Computed values

tetragonal Fe₂ScTi [P4/mmm] was studied in DFT (LDA) (remark: doubtful: it includes the strain energy of another functional's geometry), where its formation energy equals -0.32 eV per atom.
Within DFT-PBEsol, nickeline (NiAs) [P63/mmc] (+2.25% biaxial strain in the (0001) plane) (remark: without LO-TO splitting) is found to have a highest zone-center phonon frequency of 318 cm⁻¹.
Within DFT-HSE06, CuAgSc2S3Te [Cm] is found to have a mean electron effective mass of 0.83 electron masses.
Within PET-OMat-S (machine-learned potential), monoclinic Ge₃STe₂ [Cm] is found to have a shear modulus (Hill average) of 16.93 GPa, a Young's modulus (Hill average) of 42.46 GPa, a Poisson's ratio (Hill average) of 0.254, a longitudinal speed of sound in a polycrystal of 3.099 km/s, a transverse speed of sound in a polycrystal of 1.780 km/s and an elastic Debye temperature of 198.3 K.
Within DFT-r2SCAN, rhombohedral RbSe₂Yb [R3̄m] ((0001)-plane biaxial strain: +0.5%) (remark: doubtful: two programs disagree under PBEsol) is found to have a volume of 29.8 Å³ per atom.
Within DFT-r2SCAN, RhCu5 [Amm2] is found to have a formation energy of 0.04 eV per atom.
MgCdZn4Te6 [P3m1] was studied in PET-OMAD-S (machine-learned potential), where its shear modulus (Hill average) equals 18.53 GPa, its Young's modulus (Hill average) equals 48.73 GPa, its elastic constant C11 equals 68.77 GPa, its elastic constant C12 equals 33.51 GPa, its elastic constant C13 equals 26.24 GPa and its elastic constant C33 equals 86.53 GPa.
Within PET-MAD-S 1.6 (machine-learned potential), AgCu5 [P-62m] is found to have a lowest optical phonon at the zone centre (negative if imaginary) of 106.7 cm⁻¹.
orthorhombic BaLa₂O₄ [Cmcm] (+0.75% [100] uniaxial strain) was studied in vdW-DF2, where its mean electron effective mass equals 0.79 electron masses.
Within DFT-PBEsol, tetragonal FeMn₃Pd₄ [P4/mmm] (remark: not the ground state) is found to have a net magnetic moment of 2.04 μB per atom.
Within Stillinger-Weber (force field), trigonal Hg₃SSe₂ [P3m1] (+2% [0001] uniaxial strain) is found to have an energy relative to the unstrained cell of 2.174 meV/atom and a uniaxial stress, positive in tension of 1.299 GPa.
Within DFT-HSE06, tetragonal CrRh₉V₂ [P4/mmm] (lattice fixed to that of V₂CrCo₉) is found to have a density of states within about 0.4 eV of the Fermi level of 0.395 states/eV per atom, a spin polarisation near the Fermi level of 21.47 % and a largest spin moment on one atom of 2.190 μB.